First-principles data

We ran r²SCAN on a neutral vacant nitrogen site (Va_N) (site 7 of 8) in ordered Sc0.125In0.75Ga0.125N (Pm) (32 atoms per supercell, pure elements as reference) (remark: doubtful: it includes the strain energy of another functional's geometry) and found that its ΔEf is 2.5 eV.
We ran PBEsol on a neutral S-on-Se antisite in CaAl2S2Se2 (Cccm) (56-atom cell, from the pure elements) and found that its ΔEf is -0.4 eV.